Simulation summary

r²SCAN+rVV10 run on free-standing monolayer h-BN with a ten-atom hole (two fused rings) whose 8 rim atoms each carry one H, in a periodic sheet of 94 atoms finished: calculated gap between the filled and empty levels at Γ = 4.91 eV
HSE06-D3(BJ) on r²SCAN+rVV10 geometries run on one N2 molecule on free-standing monolayer 1H-MoS2 with one S vacancy in the upper face, in its physisorption well on the upper side finished: calculated gap between the filled and empty levels at Γ (in a periodic sheet of 80 atoms) = 1.72 eV
HSE06-D3(BJ) on r²SCAN+rVV10 geometries run on one H2 molecule on free-standing monolayer 1H-WSe2 with one Se vacancy in the upper face, dissociated and chemisorbed (remark: one such state, which may not be the lowest) finished: calculated gap between the filled and empty levels at Γ (in a periodic sheet of 80 atoms) = 1.54 eV